Simulation summary

Calculations on acid hydrolysis of the B–O bond in the B2O3 cluster model B(OH)2-OB(OH)2 by aqueous H3O⁺ (microsolvated by 3 extra waters, 1 mol/L etchant, associative route, not the most favorable path found) with ωB97M-V/SMD//B3LYP-D4 (remark: this method missed its lab check; probably too high, as the hydronium must stay beside the bond) yield a Gibbs free energy barrier at 25 °C (largest rise from the reactants or any preceding minimum) of 71.5 kJ/mol.

With ωB97M-V/C-PCM//B3LYP-D4, we obtain for the aqueous cleavage of the B-O bond of B(OH)2-OSi(OH)3 (a cluster model of borosilicate glass) by HF with HCl (3 further explicit waters, etchant at 1 mol/L, its parts already together, an alternative to the lowest path found, associative path) (remark: this method missed its lab check) a Gibbs free energy barrier at 25 °C (largest rise from the reactants or any preceding minimum) of 47.2 kJ/mol.

With PBE0-D3(BJ)/SMD//B3LYP-D4, we obtain for aqueous-phase Si–N bond cleavage by H2O, assisted by H3PO4, at the Si(OH)2-NH linkage of the ring Si(OH)2NH(SiH2NH)3 (cluster model of silicon nitride) (microsolvated by 3 extra waters, 1 mol/L etchant, associative route, not the most favorable path found) (remark: this method missed its lab check; ωB97M-V's Si-N barriers are far below those from measured etch rates) a Gibbs free energy barrier at 25 °C (largest rise from the reactants or any preceding minimum) of 51.1 kJ/mol.

With LC-ωPBE-D3(BJ)/SMD//B3LYP-D4, we obtain for aqueous Si–N bond hydrolysis in the silicon nitride model cluster Si(NH2)2(OH)-NHSiH3 with assistance from H2PO4⁻ (microsolvated by 3 extra waters, 1 mol/L etchant, associative route, not the most favorable path found) (remark: this method missed its lab check; ωB97M-V's Si-N barriers are far below those from measured etch rates) a Gibbs free energy barrier at 25 °C (largest rise from the reactants or any preceding minimum) of 37.0 kJ/mol.

Calculations on the aqueous cleavage of the Si-O bond of SiF2-O in the ring SiF2O(SiH2O) (a cluster model of strained SiO2) by water (3 further explicit waters, in pure water, an alternative to the lowest path found, associative path) with ωB97M-V/SMD//B3LYP-D4 (remark: this method missed its lab check; rough, as a constrained structure stands in for a saddle) yield a Gibbs free energy barrier at 25 °C (largest rise from the reactants or any preceding minimum) of 27.2 kJ/mol.

Calculations on aqueous H2O2/F⁻ oxidation of the Si-Ge bond in a Si(GeH3)(OH)2-GeH3 cluster representing SiGe (3 more explicit waters, c(etchant) = 1 mol/L, etchant preassembled, oxidation in multiple steps) with r2SCAN-D4/SMD//B3LYP-D4 (remark: this method missed its lab check; ωB97M-V's barriers for Ge and SiGe are far above those from measured etch rates) yield a Gibbs free energy barrier at 25 °C (largest rise from the reactants or any preceding minimum) of 32.3 kJ/mol and a log₁₀(k_TST/s⁻¹) per bond (25 °C, [preassociated etchant] = 1 M) of 7.1.

With PBE0-D3(BJ)/SMD//B3LYP-D4, we obtain for the aqueous cleavage of the Si-N bond of Si(NH2)2F-N(SiH3)2 (a cluster model of silicon nitride) by water (3 further explicit waters, in pure water, associative path) (remark: this method missed its lab check; probably overstates the barrier, as another protonated group would leave first; ωB97M-V's Si-N barriers are far below those from measured etch rates) a Gibbs free energy barrier at 25 °C (largest rise from the reactants or any preceding minimum) of 67.1 kJ/mol and a log10 of the reaction rate per bond in 1/s from the Eyring equation for pure water at 25 °C of 1.0.

With r2SCAN-D4/SMD//B3LYP-D4, we obtain for Si-N bond breaking by acid hydrolysis (H3O⁺ in water, Si3N4 cluster model Si(NH2)2F-NHSiH3) (no further explicit waters, etchant at 1 mol/L, associative path) (remark: this method missed its lab check; probably overstates the barrier, as another protonated group would leave first; a lower path may exist; with so few waters the separated reactants lie too high, so the etchant seems too reactive; ωB97M-V's Si-N barriers are far below those from measured etch rates) a Gibbs free energy barrier at 25 °C (largest rise from the reactants or any preceding minimum) of 120.8 kJ/mol and a log10 of the reaction rate per bond in 1/s from the Eyring equation at 25 °C with 1 M etchant of -8.4.

With ωB97M-V/SMD//B3LYP-D4, we obtain for the aqueous cleavage of the Hf-O bond of Hf(OH)3-OTi(OH)3 (a cluster model of doped or mixed HfO2) by OH⁻ (3 extra explicit H2O, [etchant] = 1 M, hydrolysis pathway) (remark: this method missed its lab check; the metal has fewer neighbors than in many solids, so may react far more easily than its film; the metal may hold too few waters; ωB97M-V's barriers on metals are below measured ones; forms with a further bridge, which can be much lower, were left out) a Gibbs free energy barrier at 25 °C (largest rise from the reactants or any preceding minimum) of 69.5 kJ/mol and a log10 of the reaction rate per bond in 1/s from the Eyring equation at 25 °C with 1 M etchant of 0.6.

With PBE0-D3(BJ)/SMD//B3LYP-D4, we obtain for the aqueous cleavage of the Si-H bond of Si(SiH3)3-H (a cluster model of silicon) by HF with acetic acid (adduct-free direct pathway, 1 M etchant as a preformed complex, 3 added explicit waters) (remark: this method missed its lab check) a Gibbs free energy barrier at 25 °C (largest rise from the reactants or any preceding minimum) of 89.2 kJ/mol and a log₁₀(k_TST/s⁻¹) per bond (25 °C, [preassociated etchant] = 1 M) of -2.8.

Calculations on the reaction in water in which HO2⁻ oxidizes the Si-H bond of Si(GeH3)3-H (a molecular model of SiGe) (multistep oxidation in 1 M etchant with 3 extra explicit solvent waters) with LC-ωPBE-D3(BJ)/SMD//B3LYP-D4 (remark: this method missed its lab check) yield a Gibbs free energy barrier at 25 °C (largest rise from the reactants or any preceding minimum) of 120.9 kJ/mol and a log10 of the reaction rate per bond in 1/s from the Eyring equation at 25 °C with 1 M etchant of -8.4.

Calculations on the aqueous Si(OSiH3)2Cl-OSiH3 + OH⁻ reaction (Si–O cleavage, SiO2 cluster model) (3 added explicit waters, c(etchant) = 1 mol/L, along the associative path) with PBE0-D3(BJ)/SMD//B3LYP-D4 (remark: this method missed its lab check) yield a Gibbs free energy barrier at 25 °C (largest rise from the reactants or any preceding minimum) of 66.0 kJ/mol and a log10 of the reaction rate per bond in 1/s from the Eyring equation at 25 °C with 1 M etchant of 1.2.

With ωB97M-V/SMD//B3LYP-D4, we obtain for the aqueous cleavage of the Ge-H bond of Ge(SiH3)F2-H (a cluster model of SiGe) by OH⁻ (3 further explicit waters, etchant at 1 mol/L, an alternative to the lowest path found, associative path) (remark: this method missed its lab check; rough, as a constrained structure stands in for a saddle; ωB97M-V's barriers for Ge and SiGe are far above those from measured etch rates) a Gibbs free energy barrier at 25 °C (largest rise from the reactants or any preceding minimum) of 137.8 kJ/mol.

Calculations on In–O bond cleavage in In(OH)F(H2O)-OIn(OH)2(H2O) (a cluster model of In2O3) by HF in aqueous solution (3 added explicit waters, c(etchant) = 1 mol/L, via initial addition of the new group to the metal) with PBE0-D3(BJ)/SMD//B3LYP-D4 (remark: this method missed its lab check; the metal has fewer neighbors than in many solids, so may react far more easily than its film; the metal may hold too few waters; ωB97M-V's barriers on metals are below measured ones; forms with a further bridge, which can be much lower, were left out) yield a Gibbs free energy barrier at 25 °C (largest rise from the reactants or any preceding minimum) of 37.2 kJ/mol and a log10 of the reaction rate per bond in 1/s from the Eyring equation at 25 °C with 1 M etchant of 6.3.

Calculations on hydrolytic Si–N scission mediated by aqueous NH3 in a SiF3-NHSiH3 cluster representing silicon nitride (3 added explicit waters, c(etchant) = 1 mol/L, along the associative path) with LC-ωPBE-D3(BJ)/SMD//B3LYP-D4 (remark: this method missed its lab check; ωB97M-V's Si-N barriers are far below those from measured etch rates) yield a Gibbs free energy barrier at 25 °C (largest rise from the reactants or any preceding minimum) of 31.2 kJ/mol and a log10 of the reaction rate per bond in 1/s from the Eyring equation at 25 °C with 1 M etchant of 7.3.

With ωB97M-V/C-PCM//B3LYP-D4, we obtain for Si-N bond breaking by acid hydrolysis (H3O⁺ in water, Si3N4 cluster model Si(NH2)F2-NHSiH3) (3 added explicit waters, c(etchant) = 1 mol/L, along the associative path) (remark: this method missed its lab check; probably overstates the barrier, as another protonated group would leave first; ωB97M-V's Si-N barriers are far below those from measured etch rates) a Gibbs free energy barrier at 25 °C (largest rise from the reactants or any preceding minimum) of 45.7 kJ/mol and a log10 of the reaction rate per bond in 1/s from the Eyring equation at 25 °C with 1 M etchant of 4.8.

Calculations on the aqueous cleavage of the Si-H bond of Si(SiH3)(CH3)(OH)-H (a cluster model of silicon with carbon) by HF2⁻ (3 added explicit waters, c(etchant) = 1 mol/L, along the associative path) with PBE0-D3(BJ)/SMD//B3LYP-D4 (remark: this method missed its lab check) yield a Gibbs free energy barrier at 25 °C (largest rise from the reactants or any preceding minimum) of 63.3 kJ/mol and a log10 of the reaction rate per bond in 1/s from the Eyring equation at 25 °C with 1 M etchant of 1.7.

Calculations on the aqueous cleavage of the Si-O bond of Si(OH)-O at a bridgehead of the cage Si(OSiH2O)3SiH (a cluster model of SiO2) by acid hydrolysis with H3O⁺ (3 added explicit waters, c(etchant) = 1 mol/L, along the associative path) with PBE0-D3(BJ)/SMD//B3LYP-D4 (remark: this method missed its lab check; probably too high, as the hydronium must stay beside the bond) yield a Gibbs free energy barrier at 25 °C (largest rise from the reactants or any preceding minimum) of 91.4 kJ/mol and a log10 of the reaction rate per bond in 1/s from the Eyring equation at 25 °C with 1 M etchant of -3.2.

Calculations on the aqueous oxidation of the Si-Si bond of SiH-Si across the dimer of a nine-atom cage cut from Si(100) and capped with H (a cluster model of silicon) by HO2⁻ (multistep oxidation in 1 M etchant with 3 extra explicit solvent waters) with r2SCAN-D4/SMD//B3LYP-D4 (remark: this method missed its lab check) yield a Gibbs free energy barrier at 25 °C (largest rise from the reactants or any preceding minimum) of 30.7 kJ/mol and a log10 of the reaction rate per bond in 1/s from the Eyring equation at 25 °C with 1 M etchant of 7.4.

With ωB97M-V/C-PCM//B3LYP-D4, we obtain for Si–O bond cleavage in SiF3-OSi(OH)3 (a cluster model of SiO2) by H3PO4 in aqueous solution (3 added explicit waters, c(etchant) = 1 mol/L, along the associative path) (remark: this method missed its lab check) a Gibbs free energy barrier at 25 °C (largest rise from the reactants or any preceding minimum) of 48.8 kJ/mol and a log10 of the reaction rate per bond in 1/s from the Eyring equation at 25 °C with 1 M etchant of 4.2.

Calculations on the aqueous cleavage of the Si-O bond of Si(OH)F2-OSi(OH)3 (a cluster model of SiO2) by HF with H3O⁺ (3 further explicit waters, etchant at 1 mol/L, its parts already together, associative path) with r2SCAN-D4/SMD//B3LYP-D4 (remark: this method missed its lab check) yield a Gibbs free energy barrier at 25 °C (largest rise from the reactants or any preceding minimum) of 38.7 kJ/mol and a log₁₀(k_TST/s⁻¹) per bond (25 °C, [preassociated etchant] = 1 M) of 6.0.

With ωB97M-V/C-PCM//B3LYP-D4, we obtain for the aqueous cleavage of the Si-C bond of Si(CH2SiH3)(OH)2-CH2SiH3 (a cluster model of SiC or SiCO) by water (helped by H2PO4⁻) (3 more waters included explicitly, 1 mol dm⁻³ etchant, proceeds dissociatively) (remark: this method missed its lab check) a Gibbs free energy barrier at 25 °C (largest rise from the reactants or any preceding minimum) of 159.1 kJ/mol and a log10 of the reaction rate per bond in 1/s from the Eyring equation at 25 °C with 1 M etchant of -15.1.

Calculations on the aqueous oxidation of the Ge-H bond of GeF3-H by H2O2 (3 further explicit waters, etchant at 1 mol/L, multistep oxidation) with ωB97M-V/SMD//B3LYP-D4 (remark: this method missed its lab check; probably too high, as this functional overestimates saddles with a long O-O bond; ωB97M-V's barriers for Ge and SiGe are far above those from measured etch rates) yield a Gibbs free energy barrier at 25 °C (largest rise from the reactants or any preceding minimum) of 109.7 kJ/mol, a log10 of the reaction rate per bond in 1/s from the Eyring equation at 25 °C with 1 M etchant of -6.4 and a log k2 (Eyring, per bond, k2 in M⁻¹ s⁻¹, 25 °C, infinite dilution) of -6.4.

With DLPNO-CCSD(T)/CBS//B3LYP-D4 plus ωB97M-V/SMD solvation, we obtain for aqueous-phase HF attack cleaving the B–O linkage of a B(OH)F-OSi(OH)3 cluster representing borosilicate glass (microsolvated by 3 extra waters, 1 mol/L etchant, associative route, not the most favorable path found) (remark: this method missed its lab check) a Gibbs free energy barrier at 25 °C (largest rise from the reactants or any preceding minimum) of 53.3 kJ/mol.